First-principles data

When the recoil ejection of MoF from the surface of surface obtained by adding 7.6 F atoms per nm² to bare Mo(100) (kick along the outward normal to the group MoF as a whole with ligands that it shared with its neighbours, which has 8 Mo-Mo and 1 F-Mo bonds to the surface and whose Mo lies 1.60 Å below the highest atom, 0.79 nm² cell at 0 K) is calculated with r2SCAN molecular dynamics (remark: not checked against measurements), the est. post-escape outward K.E. of MoF (recoil energy 7.767 eV) is 0.36 eV and the est. post-escape outward K.E. of MoF (recoil energy 10.13 eV) is 2.78 eV.